r²SCAN on HSE06 geometries gives Nb on Hf's site next to interstitial O in monoclinic HfO2 in P21/c (charge -2, spin 1/2, about C1 symmetry, nucleus: Hf with 8 O at 2.07 to 2.53 Å, 3.37 Å from the atom with the most spin) a net spin on the atom (in its Voronoi cell) of 0.005 electrons.
r²SCAN on HSE06 geometries predicts that substitutional mercury on the silicon site (Hg_Si) in 4H-silicon carbide (4H polytype, charge -1, spin 1/2, on the hexagonal site of Si, about C1 symmetry, nucleus: C with 3 Si at 1.82 to 1.85 Å and 1 Hg at 2.17 Å, 3.51 Å from the atom with the most spin) has a net spin on the atom (in its Voronoi cell) of 0.181 electrons.